Simulation summary

1. trigonal Pb$_3$SeTe$_2$ (P-3m1): HSE calculated band gap 1.0 eV
2. rhombohedral TaMoNiAl$_9$ (R3), P = 20 GPa: r²SCAN relative change in volume ΔV/V$_0$ -11.11 %
3. trigonal Hf$_4$WSe$_6$Te$_4$ (P3m1): HSE electronic density of states near the Fermi level (within about 0.4 eV) 0.179 states/eV per atom
4. rhombohedral ScZn$_3$AlO$_6$ (R3m), under biaxial strain of -2.25% in the (11-20) plane: GGA-PBEsol calculated band gap 2.1 eV
5. tetragonal WPt$_4$ (I4/m): EAM (force field) isotropic shear modulus μ (Hill approximation) 37.45 GPa, polycrystalline Young's modulus (Hill) 106.4 GPa, stiffness matrix element C11 265.3 GPa, stiffness matrix element C12 198.9 GPa, stiffness matrix element C13 206.8 GPa, stiffness matrix element C33 245.5 GPa
6. rhombohedral Lu$_6$TeO$_{12}$ (R-3): rSCAN (remark: doubtful: it includes the strain energy of another functional's geometry) formation enthalpy -3.4 eV/atom
7. tetragonal Pd$_6$CoSi$_7$ (P4/mmm): PET-OMat-S (machine-learned potential) K$_0$ 165 GPa
8. tetragonal UGeS (I4/mmm): MACE-MPA-0 (machine-learned potential) K$_0$ 88 GPa
9. tetragonal Cs$_2$TeCl$_2$Br$_4$ (I4/mmm): HSE average volume per atom 38 Å3/atom
10. rhombohedral Na$_2$HgSnCl$_6$ (R3): GGA-PBEsol direction-averaged hole mass m$_h$ (harmonic mean) 1.168 m₀
11. tetragonal TaAgZn$_6$ (P4/mmm): r²SCAN average volume per atom 15 Å3/atom
12. Cs5AuCl4 (C2/m): r²SCAN formation enthalpy -1.8 eV/atom
13. orthorhombic Ti$_3$VN$_4$ (Cmmm): GFN1-xTB (tight binding) min. optical phonon freq. at Γ (imag. as negative) 24.52 cm^-1
14. Ni5PtCu10 (Cmmm): r²SCAN (remark: doubtful) electronic density of states near the Fermi level (within about 0.4 eV) 0.981 states/eV per atom
15. rhombohedral Ba$_2$MnAl$_2$O$_6$ (R-3m): SevenNet-l3i5 (machine-learned potential) average volume per atom 16 Å3/atom
16. ordered GeSe$_{0.5}$Te$_{0.5}$, nanosheet: GW (G0W0 from r²SCAN) calculated band gap 1.0 eV